HSE06 predicts that tetragonal Cu2SrSiS4(100) in #121 (9.2 Å film) has an electron affinity of 3.2 eV.
r2SCAN predicts that the (010) surface of Sn5S6 in C2/m (16.9 Å film) has an electron affinity of 4.6 eV.
r2SCAN gives a (11-20) film of MgCN2 (about 8 Å thick, with Cd for the outermost Mg) an electron affinity of 2.2 eV.
HSE06 gives rhombohedral AlRuLa2O6(11-20) in #148 (8.3 Å film) an electron affinity of 3.3 eV.
HSE06 gives the (010) surface of Tl5BiSe4 in C2/m (6.4 Å film) an electron affinity of 4.2 eV.
TASK gives trigonal MgBaAsH(11-20) in #156 (4.5 Å film) an electron affinity of 0.7 eV.
rVV10 predicts that a 2D slab of monoclinic TiHfS2Se2 in #12 (2 layers) has an electron affinity of 5.6 eV.
r2SCAN predicts that tetragonal Cd2SSe(110) in #141 (7.8 Å film) has an electron affinity of 4.8 eV.
PBEsol predicts that rhombohedral Zn2Hg2CdSe5(11-20) in #160 (4.2 Å film) has an electron affinity of 3.9 eV.
PBEsol predicts that orthorhombic CuRbO2(100) in #63 (9.7 Å film) has an electron affinity of 3.0 eV.
BLYP gives monoclinic Hg5BeTe6(010) in #8 (13.5 Å film) an electron affinity of 4.1 eV.
r2SCAN gives the (11-20) surface of LiNbO2 in R3m (7.2 Å film) an electron affinity of 2.7 eV.
PBEsol predicts that the (110) surface of YSc2InN4 in Imma (11.5 Å film) has an electron affinity of 2.7 eV.
HISS gives the (110) surface of BaScAgS2Se in Cmcm (3.8 Å film) an electron affinity of 2.8 eV.
HSE12 gives monoclinic In2PAs(010) in #8 (6.3 Å film) an electron affinity of 4.3 eV.
r²SCAN+rVV10 gives tetragonal PbCa4Te5(001) in #139 (15.8 Å film) an electron affinity of 2.9 eV.
PBEsol+D3(BJ) gives orthorhombic ZnCdTe2(110) in #26 (7.7 Å film) an electron affinity of 3.8 eV.
TASK predicts that trigonal SnHgSe(11-20) in #156 (4.1 Å film) has an electron affinity of 3.1 eV.
r2SCAN gives neutral V_Se (site 1 of 5) in a sheet of Ga5InTeSe5 (36-atom cell) (remark: doubtful) an electron affinity of 4.6 eV.
LDA gives orthorhombic ZnCd3S2Se2(010) in #38 (10.5 Å film) an electron affinity of 4.1 eV.
As measured, SnO2 (P42/mnm) has an electron affinity of 4.8 eV. PBEsol gives the (101) surface of rutile SnO2 in P42/mnm (8.0 Å film) an electron affinity of 6.4 eV.
optB88-vdW predicts that a 2D slab of monoclinic NbTlOBr4 in #5 (1 layer) has an electron affinity of 5.8 eV.
SOGGA gives the (010) surface of Ca6S5 in C2/m (17.9 Å film) an electron affinity of 2.7 eV.
PBEsol gives hexagonal CdBaOPo(11-20) in #186 (8.9 Å film) an electron affinity of 2.8 eV.